Simulation summary

According to r2SCAN+rVV10, a Pca2_1 ZrO₂ (011) slab in vacuum (8 cation layers) (bulk polarization along c, N in place of O on the positive termination and H⁺ bound to the negative one, 1 of each per 38 Å² cell) (remark: not checked against measurements; sensitive to the arrangement of H) has an E_vac(P+ face) − E_vac(P− face) of 0.21 eV.